We ran rVV10 on ZrSnPtTe6 (Cm) and found that its bulk modulus is 34 GPa.
We ran DFT-r2SCAN on CuZnSn2O6 (R3) and found that its net moment is 0.1 μB/atom.
When YLuAl2O6 (R-3) (in the unit cell of YScAl2O6) is calculated with HSE06+BSE (remark: doubtful), the binding energy of the lowest direct exciton is 0.861 eV, the energy of the lowest bright exciton is 5.774 eV and the refractive index at 589 nm with excitons is 1.920.
When Ga2AlP2As (Cm) is calculated with DFT-r2SCAN, the mean electronic relative permittivity is 9.163 and the long-wavelength refractive index (mean over directions) is 3.027.
We ran DFT-PBEsol on Rb2GeF2Cl4 (I4/mmm) and found that its static permittivity is 7.
We ran PBEsol+DMFT on ZrScRh10 (C2/m) and found that its largest lasting moment of a d shell in the paramagnet is 0.147 μB, its largest instantaneous moment of a d shell is 1.292 μB and its mass enhancement of the quasiparticles is 1.211.
When Cu2ZnGeTe4 (I-4) (+1% uniaxial strain along [100]) is calculated with DFT-r2SCAN, the energy relative to the unstrained cell is 0.413 meV/atom and the uniaxial stress, positive in tension is 0.486 GPa.
When CdBr3 (C2) is calculated with DFT-PBEsol, the energy of formation is -0.8 eV/atom.